DD-r2SCAN run on OZn, V_O-Ag_Zn complex, most stable configuration of each charge state (remark: not checked against measurements) finished: relaxation volume (charge +2, Fermi level at the valence band top) = 16.8 Å³, relaxation volume (charge +2, Fermi level at the conduction band bottom) = 21.8 Å³, slope of the formation energy with tensile biaxial strain in the (001) plane (charge +2, Fermi level at the valence band top) = -273 meV/%, slope of the formation energy with tensile strain under uniaxial stress along [100] (charge +2, Fermi level at the valence band top, minimum over orientations) = -112 meV/%, slope of the formation energy with tensile strain under uniaxial stress along [100] (charge +2, Fermi level at the valence band top, maximum over orientations) = -56 meV/%
PBEsol ΔSCF on r2SCAN+rVV10 geometries run on bare Cu2O(111), N atom (in C8H21N2Si; bonded to H, C and Si, and to Cu of the surface) of reacted SiH2(NHtBu)2 (split into C8H21N2Si (on Cu and O) and OH (with O from the slab, with no bond to the surface)), coverage 0.81 per nm² (remark: not checked against measurements; another termination may be more stable; the surface is metastable, as it has a lower form; includes a rearrangement of the slab; other products may be lower) finished: core-level N 1s binding-energy shift (relative to N bonded to H, C and Si in gaseous SiH2(NHtBu)2) = 0.93 eV
transition-state theory with Eckart tunneling on CCSD(T)//ωB97X-D3(BJ) run on the gas-phase ligand exchange HfH2Cl2 + SiH4 → HfH3Cl + SiH3Cl (remark: not checked against measurements; its basis overbinds saddles with such heavy atoms, so the barrier is probably too low) finished: log10 of the rate constant in cm³ molecule⁻¹ s⁻¹ (100 °C, high-pressure limit) = -29.4, log10 of the rate constant in cm³ molecule⁻¹ s⁻¹ (200 °C, high-pressure limit) = -26.1, log10 of the rate constant in cm³ molecule⁻¹ s⁻¹ (300 °C, high-pressure limit) = -23.9, log10 of the rate constant in cm³ molecule⁻¹ s⁻¹ (400 °C, high-pressure limit) = -22.3
PBEsol ΔSCF on r2SCAN+rVV10 geometries run on non-crystalline InGaZnO₄ carrying 6.9 OH per nm² of surface, N atom (in C12H33HfN4; bonded to 2 C and Hf; one of 2 alike) of reacted Hf(NEtMe)4 (turned into C12H33HfN4 (with H from the slab, on Ga and O)), θ = 0.43 nm⁻² (remark: not checked against measurements; one small patch, and a learned potential made the glass; the surface is metastable, as it has a lower form; other products may be lower) finished: core-level N 1s binding-energy shift (relative to N bonded to 2 C and Hf in gaseous Hf(NEtMe)4) = -0.72 eV
rev-vdW-DF2 run on one nickel atom incorporated substitutionally on the tantalum sublattice 0.9 Å beneath the epsilon-TaN(10-11) surface terminated by nitrogen (remark: a host atom moved far off its site) finished: height of Ni above the clean surface's top atoms = -1.33 Å, displacement of Ni from the lattice site = 0.50 Å, distance from Ni to the nearest N = 1.94 Å, distance from Ni to the nearest Ta = 2.56 Å, Bader charge of Ni = 0.08 e, largest displacement of a host atom = 1.23 Å
r2SCAN with half a core hole run on amorphous In-Zn-O with In:Zn = 5:1, O atom (neighbours Zn at 2.07 Å (which has 4 O), In at 2.16 Å (5 O), In at 2.19 Å (6 O), In at 2.33 Å (6 O)), no defects, quench #3, broadening = 1 eV, energy calibrated to expt. ZnO peak (remark: such values missed their lab check; a learned potential made the glass) finished: onset of the O K-edge absorption (where the cross-section reaches 0.25 Mb) = 531.57 eV, centroid of the O K-edge absorption (over 528 to 548 eV) = 538.13 eV, peak energy of the O K-edge absorption (1st of 2 peaks) = 534.4 eV, peak energy of the O K-edge absorption (2nd of 2 peaks) = 539.3 eV
r2SCAN run on interstitial C atom in the vicinity of the a-Al₂O₃/a-InGaZn₄O₇ interface, 0.1 Å into the amorphous Al2O3 from interface 2, bonded to 2 O + 1 Zn at charge +3, bonded to 1 Ga + 1 O + 1 Zn at charge 0 (remark: one site in one model; shallow levels aren't counted; includes a wider rearrangement of the stack; a charge that is stable in HSE06 wasn't tried in r2SCAN; the defect moves or rebonds away from this site) finished: stable charge across the gap of amorphous InGaZn4O7 = 2 e
PBE0-D3(BJ)/SMD//B3LYP-D4 run on breaking of the Si-N bond of Si(NH₂)₂-NH in the cyclic cluster Si(NH₂)₂NH(SiH₂NH)₃ (Si3N4 model) by the F⁻ anion in aqueous medium, explicit solvation by 3 further H2O, 1 mol dm⁻³ etchant, by an associative mechanism (remark: this method missed its lab check; the change with temperature is unreliable; ωB97M-V's Si-N barriers are far below those from measured etch rates) finished: log10 of the Eyring rate per bond in s⁻¹ (80 °C, 1 mol/L of etchant) = -1.6